Computed values

With HSE, we obtain for YGa (Cmcm) (+2% uniaxial strain along [100]) an electronic density of states near the Fermi level (within about 0.2 eV) of 0.620 states/eV per atom, an average electron speed at the Fermi level of 3.300 10⁵ m/s, an energy difference ΔE with respect to the unstrained lattice of 2.682 meV atom⁻¹ and a σ_uniaxial (tensile > 0) of 1.795 GPa.
With SOGGA, we obtain for Ru₃AgCu₄ (Cm) an electronic density of states near the Fermi level (within about 0.2 eV) of 0.789 states/eV per atom.
With LAK, we obtain for CsCl-type ruthenium monoaluminide an electronic density of states near the Fermi level (within about 0.2 eV) of 0.766 states/eV per atom and an average electron speed at the Fermi level of 5.760 10⁵ m/s.
With DFT-LDA, we obtain for NiIr₂Si₂ (P3̄m1) (keeping the RuIr₂Si₂ lattice) an electronic density of states near the Fermi level (within about 0.2 eV) of 0.560 states/eV per atom.
With r²SCAN, we obtain for Ni₃Ge (Fm3̄m) an electronic density of states near the Fermi level (within about 0.2 eV) of 0.672 states/eV per atom and an average electron speed at the Fermi level of 4.629 10⁵ m/s.
With HISS+SOC, we obtain for PdAu₆Ga (I4/mmm) an electronic density of states near the Fermi level (within about 0.2 eV) of 0.239 states/eV per atom.
Calculations on La₂Ni₄AlSi₃ (P4̄m2) with r²SCAN yield an electronic density of states near the Fermi level (within about 0.2 eV) of 0.676 states/eV per atom.
With mTASK, we obtain for Zr2GeC MAX phase (P63/mmc) (+2.25% biaxial strain in the (0001) plane, other dimensions held) an electronic density of states near the Fermi level (within about 0.2 eV) of 0.356 states/eV per atom.